Simulation summary

formula; symmetry; system; theory; remark; ¹⁷⁷Hf Fermi contact hyperfine interaction [MHz]; axial part (A∥ − A_iso)/2 of the ¹⁷⁷Hf hyperfine tensor [MHz]
monoclinic HfO₂; P2₁/c; complex of a carbon substitutional on oxygen and a titanium substitutional on hafnium, charge +1, spin 1/2, on the O site with 3 Hf at a mean 2.08 Å, about C1 symmetry, nucleus: Hf with 6 O at 2.04 to 2.24 Å and 1 C at 2.36 Å, 2.36 Å from the atom with the most spin; r2SCAN on HSE06 geometries; "hardly checked against measurements for such a metal; this charge is never the stable one; the isotropic part lacks core polarization"; 7.15; 1.78